Ti-Mn-Al compound Ti₂MnAl (space group P4/mmm)
functional: DFT (r2SCAN)
density of states at the Fermi level: 0.32 per eV per atom

Sr3Ag7Zn2 (space group R-3m)
functional: DFT (r2SCAN)
density of states at the Fermi level: 0.54 per eV per atom

Co-Ni compound CoNi₂ (space group Immm)
functional: DFT (r2SCAN)
density of states at the Fermi level: 0.75 per eV per atom

ZrTiPd₂Cu₂In₂ (space group P4̄m2)
functional: DFT (r2SCAN)
density of states at the Fermi level: 0.42 per eV per atom

La2Cu3Ga (space group Imm2)
functional: DFT (r2SCAN)
density of states at the Fermi level: 0.76 per eV per atom

Sr-Mn-In compound SrMnIn₄ (space group Cmcm)
functional: DFT (r2SCAN)
density of states at the Fermi level: 0.40 per eV per atom

Ti-Rh-Zn compound TiRh₅Zn₄ (space group P4/mmm)
functional: DFT (r2SCAN)
density of states at the Fermi level: 0.38 per eV per atom

hafnium titanium arsenide (HfTiAs) (space group P4/nmm)
functional: DFT (r2SCAN)
density of states at the Fermi level: 0.49 per eV per atom